{"formula": "ZnAs2O4", "sg": "P42/mbc", "xc": "HSE06", "calculated VBM–CBM gap [eV]": 4.19}
{"formula": "FrGdPo2", "sg": "R-3m", "xc": "r²SCAN+rVV10", "n-type DOS effective mass [m0]": 0.97, "300 K effective density of conduction-band states N_C [per cm³]": 2.4e+19, "gap to the next-higher conduction band in the same spin channel [eV]": 0.14, "effective mass of a hole (m*_h) [m0]": 0.55, "DOS effective mass m*_DOS (holes) [m0]": 1.1, "effective density of states in the valence band at 300 K [per cm³]": 2.8e+19}
{"formula": "TlBS3", "sg": "P2_1/c", "xc": "r2SCAN", "electron effective mass [m0]": 0.60}
{"formula": "Hf6MoPt", "sg": "I4/mmm", "xc": "r2SCAN", "5d orbital population per Hf atom (occupied states)": 3.0, "occupied Hf 5d band centre relative to E_F [eV]": -1.66, "4d orbital population per Mo atom (occupied states)": 5.6, "occupied Mo 4d band centre relative to E_F [eV]": -1.51, "5d orbital population per Pt atom (occupied states)": 8.8, "occupied Pt 5d band centre relative to E_F [eV]": -4.41}
{"formula": "Mg4NiPd", "sg": "P4/mmm", "xc": "r2SCAN", "⟨V_Bader⟩(Mg) [Å³]": 7.5, "⟨V_Bader⟩(Ni) [Å³]": 36.0, "⟨V_Bader⟩(Pd) [Å³]": 36.6}
{"formula": "Fe3IBr7", "sg": "P1", "xc": "r²SCAN+U+rVV10 shifted to the HSE06 gap", "static index of refraction (electronic only)": 2.34, "optical permittivity ε_opt": 5.46, "real part of the complex refractive index at 589 nm": 2.88, "birefringence in the long-wavelength limit": 0.121, "refractive-index anisotropy at 589 nm": 0.374, "direct absorption onset at α = 1 μm⁻¹ [eV]": 1.83}
{"formula": "Sr2RhTeO6", "sg": "C2/m", "xc": "r²SCAN shifted to the HSE06 gap", "calculated absorption threshold measured from the band-gap energy [eV]": 0.50, "direct absorption onset at α = 10 μm⁻¹ [eV]": 3.25, "direct-transition absorption coefficient α(589 nm) [per μm]": 0.00, "limiting efficiency of a 0.5-micrometre-thick solar cell based on the direct absorption spectrum [%]": 7.9}
{"formula": "ordered Ta2.5Nb0.5C2", "sg": "C2/m", "xc": "r2SCAN", "Ta 5d PDOS at E_F (states/eV/Ta atom)": 0.33, "Nb 4d PDOS at E_F (states/eV/Nb atom)": 0.35, "C 2p PDOS at E_F (states/eV/C atom)": 0.064}
{"formula": "TlNp2F8", "sg": "C2/m", "xc": "r2SCAN", "nearest-neighbour Np–F distance [Å]": 2.32, "nearest-neighbour Tl–F distance [Å]": 2.90}
{"formula": "C20H24BrNO3", "sg": "P1", "xc": "r²SCAN+rVV10", "atomic volume [Å3/atom]": 9.2}
{"formula": "rosickyite (elemental sulfur)", "xc": "r²SCAN+rVV10", "valence-band separation E_v1 − E_v2 [eV]": 0.06}
{"formula": "Zr4NbC4", "sg": "I4/m", "xc": "r2SCAN", "formation enthalpy [eV/atom]": -0.85}
{"formula": "Mg2ZrIn4Sn", "sg": "I4/mmm", "xc": "r2SCAN", "Zr 4d PDOS at E_F (states/eV/Zr atom)": 1.24, "In 5s PDOS at E_F (states/eV/In atom)": 0.090, "In 5p PDOS at E_F (states/eV/In atom)": 0.37, "Sn 5s PDOS at E_F (states/eV/Sn atom)": 0.11, "Sn 5p PDOS at E_F (states/eV/Sn atom)": 0.47}
{"formula": "ScPd6In5", "sg": "Cmmm", "xc": "r2SCAN", "mean Bader charge on scandium atoms [e]": 1.65, "mean Bader charge on palladium atoms [e]": -0.73, "mean Bader charge on indium atoms [e]": 0.55}
{"formula": "Na5CmO4", "sg": "Immm", "xc": "r2SCAN", "total magnetization [μB per formula unit]": 0.00}
{"formula": "Ca3RhZn3", "sg": "C2/m", "xc": "r2SCAN", "⟨V_Bader⟩(Ca) [Å³]": 16.0, "⟨V_Bader⟩(Rh) [Å³]": 28.9, "⟨V_Bader⟩(Zn) [Å³]": 29.0}
{"formula": "NaHg2", "sg": "P6/mmm", "xc": "r2SCAN", "distance between nearest mercury atoms [Å]": 2.94, "distance between nearest sodium atoms [Å]": 3.25}
{"formula": "SrAg2SnSe2S2", "sg": "C2", "xc": "r²SCAN+rVV10", "⟨V_Bader⟩(Ag) [Å³]": 21.3, "⟨V_Bader⟩(Sr) [Å³]": 20.2, "⟨V_Bader⟩(Sn) [Å³]": 18.1, "⟨V_Bader⟩(Se) [Å³]": 30.9, "⟨V_Bader⟩(S) [Å³]": 28.4}
{"formula": "YAuZn", "sg": "P-62m", "xc": "r2SCAN", "V_zz at the Y nucleus [×10²¹ V/m²]": -2.30, "asymmetry parameter of the electric field gradient at Y": 0.66}
{"formula": "Cu4SiP10", "sg": "R3m", "xc": "r2SCAN", "volume-normalized absorption cross section of a small nanosphere in water (400–700 nm) [μm²/μm³]": 6.2, "volume-normalized absorption cross section of a small nanosphere in water (700–1350 nm) [μm²/μm³]": 1.6}
{"formula": "BaCaNiF6", "sg": "P-31c", "xc": "r²SCAN+U", "V_zz at the Ba nucleus [×10²¹ V/m²]": -4.72, "asymmetry parameter of the electric field gradient at Ba": 0.00, "magnitude of the Ba quadrupole coupling constant [MHz]": 26.9, "maximum barium nuclear quadrupole resonance (NQR) frequency [MHz]": 13.5, "V_zz at the Ca nucleus [×10²¹ V/m²]": 2.19, "asymmetry parameter of the electric field gradient at Ca": 0.00}
{"formula": "SmZnPO", "sg": "R-3m", "xc": "r²SCAN shifted to the HSE06 gap", "static index of refraction (electronic only)": 2.77, "optical permittivity ε_opt": 7.66, "real part of the complex refractive index at 589 nm": 3.01, "birefringence in the long-wavelength limit": 0.006, "refractive-index anisotropy at 589 nm": 0.017, "direct absorption onset at α = 1 μm⁻¹ [eV]": 2.70}
{"formula": "ZrAgAl", "sg": "Cmcm", "xc": "r2SCAN", "CIELAB lightness L*": 80, "a* value": -1, "b* value": 1, "CIELAB chroma C*": 2}
{"formula": "Li4ZrF8", "sg": "Pnma", "xc": "r2SCAN", "nearest-neighbour Li–F distance [Å]": 1.92, "nearest-neighbour Zr–F distance [Å]": 2.03}
{"formula": "Ca2Fe(PO4)2·4H2O", "sg": "P-1", "xc": "r²SCAN+U", "K/G": 2.14, "P-wave velocity V_P [km/s]": 6.37, "transverse wave speed c_T [km/s]": 3.42, "average sound velocity [km/s]": 3.82, "Debye temperature θ_D [K]": 540, "κ_min [W/(m K)]": 1.7}
{"formula": "Sc6RhIr5", "sg": "Cmmm", "xc": "r2SCAN", "elastic modulus c11 [GPa]": 281, "elastic modulus c12 [GPa]": 112, "elastic modulus c13 [GPa]": 135, "elastic modulus c22 [GPa]": 280, "elastic modulus c23 [GPa]": 136, "elastic modulus c33 [GPa]": 253}
{"formula": "Li4Ni3Mn3Te2O16", "sg": "Cm", "xc": "r²SCAN+U", "energy above the convex hull [meV atom⁻¹]": 11, "crystallographic density D_x [g cm⁻³]": 5.11, "E_form (SOC) [eV/atom]": -1.726}
{"formula": "Ca2In8Bi", "sg": "P4/mmm", "xc": "r2SCAN", "6p orbital population per Bi atom (occupied states)": 3.0, "occupied Bi 6p band centre relative to E_F [eV]": -2.96}
{"formula": "Tl2Pd3PtS6", "sg": "P-3m1", "xc": "r2SCAN", "V_zz at the Tl nucleus [×10²¹ V/m²]": -17.1, "asymmetry parameter of the electric field gradient at Tl": 0.00, "V_zz at the S nucleus [×10²¹ V/m²]": -5.13, "asymmetry parameter of the electric field gradient at S": 0.52, "magnitude of the S quadrupole coupling constant [MHz]": 8.61, "maximum sulfur nuclear quadrupole resonance (NQR) frequency [MHz]": 4.50}
{"formula": "Zr4Ni2N", "sg": "Fd-3m", "xc": "r2SCAN", "reflectance dip wavelength [nm]": 550, "reflectance at the dip minimum [%]": 45}
{"formula": "Y2O2(CO3) (yttrium dioxycarbonate)", "sg": "Ama2", "xc": "r2SCAN", "calculated smallest direct gap [eV]": 5.00}
{"formula": "BaTiTe3", "sg": "P6_3/mmc", "xc": "r²SCAN+rVV10", "electronic density of states N(E_F) with SO coupling [per eV per atom]": 0.34}